## m-HfO2 (001) slab in vacuum (P21/c, 6 cation layers), 2×1 cell, bare, doped with 2 Gd for Hf and 1 O vacancy per 53 Å² cell, dopants in the second cation layer
PBEsol on r²SCAN+rVV10 geometries results
remark: the same calculation in r2SCAN+rVV10 missed its lab check; includes a move of the O vacancy to the surface; the doped film is only metastable with the dopants in the middle
segregation energy referenced to dopants in the middle of the film (negative when segregation is favored): -0.458 eV per Gd